Calculated properties

As2 B5 P1 Sb2 (space group #44) by DFT (PBEsol) (remark: doubtful) => mean electronic relative permittivity 10.78, mean lattice thermal conductivity at 300 K 153.1 W/(m K), mean lattice thermal conductivity at 300 K with a single isotope of each element 179.8 W/(m K), long-wavelength refractive index (mean over directions) 3.283
CsKSb2SSe3 (space group P1) by r2SCAN+D3(BJ)-ATM => mean electronic relative permittivity 5.080, long-wavelength refractive index (mean over directions) 2.254
barium zinc fluoride (Ba$_2$ZnF$_6$) (space group #164), uniaxial strain ε = +1.5% along [0001] by N12 => mean electronic relative permittivity 2.549, long-wavelength refractive index (mean over directions) 1.597, birefringence (extraordinary less ordinary index) -0.003
Mg3 Pb3 Se5 Te1 (space group #156) by DFT (PBEsol) (remark: doubtful) => mean electronic relative permittivity 7.406, long-wavelength refractive index (mean over directions) 2.721